Computed values

WC gives the (110) surface of ordered Sc₀.₈In₀.₂N (I4/mmm) (film 6.8 angstroms in thickness) (remark: doubtful: it includes the strain energy of another functional's geometry) a surface energy γ of 1.31 J m⁻². LDA predicts that the (010) surface of HfZrO4 (Pc) (5.2 Å film) (remark: doubtful: the cells may differ in a second way, such as a distortion that only some of them made, so their differences needn't come from the stated change) has a VBM depth below vacuum of 7.64 eV. PBEsol predicts that a neutral missing Al atom (next to 1 As and 3 P) in ordered AlP₀.₅As₀.₅ (R3m) (52-atom supercell, elemental reference states) (remark: doubtful: it includes the strain energy of another functional's geometry) has a formation energy E_f of 4.85 eV. r2SCAN+D3(BJ)-ATM predicts that ordered CdS₀.₇₅Te₀.₂₅ (R3̄m) has a density of states within about 0.2 eV of the Fermi energy of 0.129 states/eV per atom. PBE+rVV10L gives a two-dimensional (2D) nanosheet of YCI (C2/m) (thickness 1 layer) a workfunction of 4.40 eV. HSE06@PBE predicts that a two-dimensional (2D) nanosheet of matlockite-type calcium hydride bromide (3-layer-thick film) has a VBM depth below vacuum of 7.54 eV. r2SCAN gives the (112̄0) surface of NbVCO (R3m) (film 9.1 angstroms in thickness) a surface energy γ of 2.46 J m⁻². PBEsol gives the (010) surface of TiMoPt₂Ni₂ (Cm) (film 4.1 angstroms in thickness) a workfunction of 4.63 eV. MACE-MPA-0 (machine-learned potential) predicts that Ni3Ga2Sb2 (C2/m) has a formation energy per atom of -0.23 eV atom⁻¹. PET-OMat-S (machine-learned potential) gives TaNbAsP (Imm2) a G_VRH of 100.8 GPa, a Young's modulus (Voigt–Reuss–Hill average) of 254.9 GPa, an isotropic Poisson ratio (VRH) of 0.265, a longitudinal acoustic velocity (polycrystalline average) of 5.813 km/s, a S-wave velocity of the polycrystalline material of 3.287 km/s and a Debye characteristic temperature from elastic data of 424.1 K. r2SCAN gives Bi substituting for Sn in ordered Sn₀.₅Ge₀.₅O₂ (I4̄m2) (substitution level 1/5) a lattice parameter along the a axis of 3.897 Å, a unit cell dimension c of 9.814 Å, an average distance from the impurity site to the 6 nearest atoms of 2.166 Å and a volume change per atom of 3.067 %. PBE predicts that Mg₂PBr (P6̄m2) has a calculated band gap of 0.76 eV. RPBE gives a two-dimensional (2D) nanosheet of molybdenum(IV) telluride a calculated band gap of 1.22 eV. r2SCAN+D3(BJ) gives a two-dimensional (2D) nanosheet of NbSnS₃Se (Cm) (thickness 1 layer) an average nearest-neighbor distance of 2.476 Å, a thickness between the outermost atoms of 3.218 Å, a lattice parameter along the a axis of 3.594 Å and a b lattice parameter of 13.11 Å. PBEsol predicts that the (100) surface of HfO2 (P42/nmc) (3.6 Å film) has a conduction band minimum below the vacuum level of 2.26 eV. Measurements on HfO2 (phase not stated) find an electron affinity of 2.5 eV. PBEsol gives Sn₂Pb₂SeS₃ (I4/mmm) a volume of 25.4 Å3/atom. PBE gives a sheet of Bi2Br3I3 (remark: doubtful) a VBM depth below vacuum of 6.75 eV. PBE predicts that the (111) surface of L12 Fe₃Ga (film 4.2 angstroms in thickness) (remark: doubtful: it includes the strain energy of another functional's geometry) has a surface energy γ of 2.02 J m⁻². r2SCAN+D3(BJ) gives a two-dimensional (2D) nanosheet of BiSbTe₃ (C2/m) (2-layer-thick film) an average nearest-neighbor distance of 3.040 Å, a thickness between the outermost atoms of 17.95 Å and a mean interlayer d-spacing of 10.46 Å. revPBE predicts that the (100) surface of GaAl₂As₃ (I4̄m2) (film 6.1 angstroms in thickness) has a conduction band minimum below the vacuum level of 4.69 eV. SevenNet-l3i5 (machine-learned potential) gives a neutral Al-on-In antisite defect in InAlO₃ (R32) (40-atom supercell, elemental reference states) a formation energy E_f of -3.37 eV. optB88-vdW gives a neutral Mo-on-S antisite defect (next to 3 Mo) in ZrMoS₄ (P6̄m2) (24-atom supercell, elemental reference states) a formation energy E_f of 4.20 eV. PBEsol predicts that Bi substituting for Te in a sheet of Hf₃S₂Se₂Te₂ (substitution level 1/6) has a workfunction of 5.08 eV. PBEsol gives the (001) surface of CuSe2 (Pa-3) (12.1 Å film) an average nearest-neighbor distance of 2.404 Å, a distance between the top and bottom atomic planes of the slab of 10.43 Å and a shortest nearest-neighbor distance of 2.357 Å. PBE gives Ga₈P₆AsSb (Cm) a CBM effective mass of 0.07 m_e. PET-MAD-S 1.6 (machine-learned potential) predicts that Al2AsSb (Cm) has a volume of 26.1 Å3/atom. LDA gives O substituting for N (next to 3 Ta and 3 V) in TaNbVN₃ (P3m1) (substitution level 1/12) a lattice parameter along the a axis of 2.859 Å, a unit cell dimension c of 8.318 Å, an average distance from the impurity site to the 6 nearest atoms of 2.162 Å and a volume change per atom of 0.197 %. LDA predicts that the (001) surface of tin monocarbide (Fm3̄m) (film 4.7 angstroms in thickness) has a calculated band gap of 0.00 eV. PBE gives the (100) surface of LiCuIn₄ (I422) (film 13.5 angstroms in thickness) an average nearest-neighbor distance of 2.776 Å, a distance between the top and bottom atomic planes of the slab of 12.14 Å and a shortest nearest-neighbor distance of 2.674 Å. PBEsol predicts that a neutral missing Al atom (site 3 of 4) in Al₄HfZrC₅ (R3m) (33-atom supercell, elemental reference states) (remark: doubtful: it includes the strain energy of another functional's geometry) has a formation energy E_f of 6.30 eV. WC gives the (101̄0) surface of tungsten monophosphide (P6₃mc) (film 10.4 angstroms in thickness) a density of states within about 0.4 eV of the Fermi energy of 0.519 states/eV per atom. PBEsol predicts that HfMoSi (Pnma) has a volume of 16.2 Å3/atom.